{"formula": "TiN(100) (clean surface)", "case": "C atom (in C5H5; bonded to H and 2 C; C-C 1.39 to 1.43 Å; one of 2 alike) of reacted NiCp2 (split into C5H5Ni (on N) and C5H5 (on Ti)), surface concentration Γ = 0.86 nm⁻²", "xc": "RPBE ΔSCF on r²SCAN+rVV10 geometries", "remark": "its lab check passed, but had no case like this; other products may be lower", "core-level C 1s binding energy (from the Fermi level, calibrated to one measured line) [eV]": 283.84}